Formula, Symmetry, System, Theory, Remark, Result
antipolar o-ZrO₂ (Pbca) with 6.25% In cation substitution compensated by 1.56% vacancies on the O sublattice, -, "epitaxial constraint: polar phase (111), biaxial strain 0%, orientation of lowest energy for this phase, 1 SQS, Zr₃₀In₂O₆₃", HSE06 on r2SCAN+rVV10 geometries, not checked against measurements, calculated bandgap energy (counting any defect levels) 4.96 eV
α-Al2O3, R-3c, "Ge on Al's site next to La on Al's site, in its lowest form at each charge", DFT-HSE06, not checked against measurements, "minimum eigenvalue of the elastic dipole tensor P(q = -1), electron chemical potential at the VBM (positive for a defect that expands the host) 22.9 eV; intermediate principal component of the defect elastic dipole in charge state -1, Fermi energy at the valence-band maximum, positive for a defect that expands the host 57.5 eV; P_max(q = -1, E_F = E_VBM), largest eigenvalue of the elastic dipole tensor (positive = expansion) 61.5 eV"
LaCl₃ in its bulk form, P63/m, "etch reaction LaCl3(s) + 3 H(Me2amd)(g) → La(Me2amd)3(g) + 3 HCl(g) (Me2amd = N,N'-dimethylacetamidinate)", ωB97M-V//r2SCAN+rVV10, only r2SCAN+rVV10 has a lab check's verdict, overall energy of reaction per atom etched 5.32 eV
O-vacancy defect near the interface between HfSiO₄ and Si(001), -, "d = 1.2 Å into a-HfSiO₄ from the lower Si(001) interface (interface 2), site bonded to 1×Hf + 1×Si", DFT-r2SCAN, one site in one model; one charge is only metastable; the same calculation in HSE06 missed its lab check, +1/0 trap level above the silicon valence band edge -0.56 eV
V_O near the interfaces of SiO₂ on polar-terminated Al₀.₂₅Ga₀.₇₅N, -, "5.9 Å into the amorphous SiO2 from interface 1, the metal face, (0001), of Al0.25Ga0.75N against SiO2, total charge 0, reaction: among the atoms of Si-Si + H2, a step that breaks H-H and forms Si-H and Si-H", RPBE + transition-state theory with a kT/h prefactor, one path at one site in one model; a more direct path may be much lower; may include a change elsewhere in the stack; not checked against measurements, log10(k_rev/s⁻¹) with zero-point energy correction at 125 °C -41.1; log10(k_rev/s⁻¹) with zero-point energy correction at 400 °C -18.8
gaseous ScCp2(SH), -, name: bis(cyclopentadienyl)(sulfanyl)scandium, binary-encounter-Bethe (BEB) theory on Hartree-Fock orbitals with an ωB97M-V threshold, not checked against measurements, maximum total electron ionization cross section σ_max 28.7 Å²; electron energy at the ionization cross section maximum 70 eV
"hydroxylated α-cristobalite SiO₂(101) (single silanols, 4.9 OH/nm²)", -, "N atom (in a molecule with no bond to the surface; bonded to H, N and C; accepting an H bond from O, donating an H bond to O) of intact adsorbed MeNHNH2, surface coverage 0.61 nm⁻²", PBEsol ΔSCF on r2SCAN+rVV10 geometries, not checked against measurements, "core-level N 1s binding-energy shift (relative to N bonded to H, N and C in gaseous MeNHNH2) 0.55 eV"
non-crystalline In-Ga oxide of metal composition In:Ga = 1:5, -, "O atom (of a hydroxyl; neighbours Ga at 1.89 Å (which has 4 O), Ga at 1.91 Å (5 O); H at 0.972 Å; 0.97 Å from the defect) at interstitial H (charge -1; as a hydroxyl; nearest metals Ga at 2.5 Å, Ga at 2.6 Å, Ga at 2.8 Å, Ga at 3.0 Å and Ga at 3.2 Å)", LAK on r2SCAN geometries, "such values missed their lab check; a learned potential made the glass; metals trap two of the electrons, and in HSE06 such forms are almost never as stable as charge +1; includes a lasting rearrangement of the glass", ¹⁷O quadrupole coupling C_Q (eQV_zz/h) 6.88 MHz; asymmetry η_Q of the quadrupole coupling tensor 0.89
cubic Y₂O₃, -, "Si_Y–Al_Y center, charge -1, on the Y site with 6 O at 2.28 Å and the Y site with 6 O at 2.25 to 2.33 Å, atom: O with 1 Al at 1.79 Å and 2 Y at 2.26 to 2.40 Å, 1.8 Å from the defect", DFT-r2SCAN, -, QTAIM atomic charge of O in the ground state -1.56 e; Δq_Bader(O) relative to the pristine bulk -0.09 e
Pca2₁ ZrO₂ with Ba on 3.12% and Mo on 3.12% of the cation sites, -, "relaxed lattice parameters and positions (zero stress), one Zr₃₀BaMoO₆₄ SQS, no configurational averaging", r2SCAN+rVV10, -, "mean static dielectric constant at fixed strain 28.5; low-frequency dielectric constant along [100], the long axis, at constant strain 23.4; static relative permittivity ε_r along the b axis at constant strain 30.7; polar-axis (c) static dielectric constant, strain-clamped 31.4"
monoclinic HfO₂, P2₁/c, "Cuᵢ–Zr_Hf center, in the q = -1 charge state", DFT-r2SCAN, -, "O Bader charge (one atom, 1.7 Å from the defect center) -1.27 e; O Bader charge (one atom, 2.1 Å from the defect center) -1.29 e; ⟨q_Bader⟩ over 2 O atoms at 2.3 Å from the defect centre -1.36 e; Hf Bader charge (one atom, 2.6 Å from the defect center) 2.47 e; Hf Bader charge (one atom, 2.8 Å from the defect center) 2.57 e; O Bader charge (one atom, 2.8 Å from the defect center) -1.29 e"
otherwise H-terminated Si(001)-2×1, -, "band of the Si-H stretch of SiH bonded to three Si (one mode per cell) beside the reacting site before the step H2O(g) → OH* + H* (at the two atoms of one dimer (bare Si and bare Ge)), 2.4 nm² surface cell", r2SCAN+rVV10, -, harmonic vibrational wavenumber ν̃ 2156 cm-1; anharmonicity-corrected wavenumber (Morse model) 2075 cm-1; ν̃_harm with H replaced by ²H 1551 cm-1
"H/Ge(100)-(2×1) (1 ML, one H per dimer atom)", -, "Ga atom (in C2H6Ga; bonded to 2 C, and to Ge of the surface) of the adsorbed product of the step Ge-H* + GaMe3 → Ge-GaMe2* + CH4, surface coverage 0.78 nm⁻²", HSE06 ΔSCF on r2SCAN+rVV10 geometries, "its lab check passed, but had no case like this; its calibration, in a metal, may not carry over; the product may have lower forms", "Ga 2p3/2 binding energy (referenced to the vacuum level of the adsorbate-free surface, calibrated to one measured line) 1121.80 eV"
a-In–Ga–Zn–O with cation ratio In:Ga:Zn = 1:3:2, -, "O atom (bonded to 3 Ga and 1 Zn at 1.94 to 2.09 Å), defect-free, melt-quenched sample 6", DFT-r2SCAN, "such values missed their lab check; a learned potential made the glass; the sign means little, as η is near 1", ¹⁷O quadrupole coupling C_Q (eQV_zz/h) -2.53 MHz; asymmetry η_Q of the quadrupole coupling tensor 0.90
non-crystalline In-Zn oxide of metal composition In:Zn = 1:5, -, "Zn atom (bonded to 4 O; to 3 O without the defect; 3.90 Å from the defect) at an O vacancy holding one H (charge +1; as H on metal; the missing O was bonded to 1 In and 3 Zn; nearest metals In at 2.0 Å, Zn at 2.1 Å, Zn at 2.3 Å, Zn at 3.1 Å and Zn at 3.2 Å)", DFT-r2SCAN, "not checked against measurements; a learned potential made the glass; without the cell's charged background, about 0.2 eV higher per unit of positive charge; with the core hole its sign may differ", initial-state Zn 1s core-level shift (CLS) from the mean Zn binding energy in the defect-free film 0.06 eV; defect-induced initial-state shift in the Zn 1s binding energy of the same atom -0.72 eV
a-In–Ga–Zn–O with cation ratio In:Ga:Zn = 2:1:1, -, "In atom (neighbours O at 2.06, 2.15, 2.20 and 2.25 Å; H at 1.77 Å; nearest metal Zn at 3.03 Å; 1.77 Å from the defect) at an O vacancy with one H 2.6 Å away (charge -1; as H on metal; the missing O was bonded to 2 In and 2 Zn; the metals nearest to the vacant site are Zn at 1.6 Å, In at 1.9 Å, In at 2.1 Å, Zn at 2.5 Å and Zn at 3.5 Å)", HSE06 on r2SCAN geometries, "such values missed their lab check, which had only other elements; a learned potential made the glass; metals trap two of the electrons, and in HSE06 such forms are almost never as stable as charge +1", ¹¹⁵In C_Q 258 MHz; asymmetry η_Q of the quadrupole coupling tensor 0.70